Computed values

## TaRhCoZn(100) slab (I-4m2), film thickness 8.0 Å
DFT-PBEsol results
surface energy: 2.63 J/m2

## MnCoGe (P63/mmc), (10-10) surface, 7.0 Å film
DFT (LDA) results
remark: doubtful: it includes the strain energy of another functional's geometry
surface energy: 2.50 J/m2

## NbP₂(110) slab (C2/m), film thickness 6.0 Å
DFT (LDA) results
remark: doubtful: it includes the strain energy of another functional's geometry
surface energy: 1.89 J/m2

## CoSn₄(001) slab (I4₁/acd), film thickness 11.5 Å
DFT (r2SCAN) results
surface energy: 0.58 J/m2

## HfTiAsP(11-20) slab (P-3m1), film thickness 5.4 Å
DFT (r2SCAN) results
surface energy: 1.72 J/m2

## MgAg₂GeS₄(100) slab (I-4), film thickness 14.1 Å
DFT-PBEsol results
surface energy: 0.61 J/m2

## CeNiSb₂(100) slab (P4/nmm), film thickness 13.0 Å
DFT-PBEsol results
surface energy: 1.08 J/m2

## Hf2TiN2 (C2/m), (001) surface, 16.9 Å film
DFT (r2SCAN) results
surface energy: 2.46 J/m2

## BaAuO₂(110) slab (C2/m), film thickness 8.8 Å
r2SCAN+D3(BJ)-ATM results
remark: doubtful: it includes the strain energy of another functional's geometry
surface energy: 1.37 J/m2

## Au₂AgZn₄(0001) slab (R-3m), film thickness 13.8 Å
MACE-MPA-0 (machine-learned potential) results
surface energy: 0.71 J/m2

## La4InGa3 (R-3m), (11-20) surface, 13.3 Å film
PET-MAD-S 1.6 (machine-learned potential) results
remark: doubtful: the cell's symmetry or starting geometry may have kept it from a lower structure
surface energy: 0.85 J/m2

## Ti2CoCu (Fm-3m), (110) surface, 4.2 Å film
DFT (r2SCAN) results
surface energy: 1.73 J/m2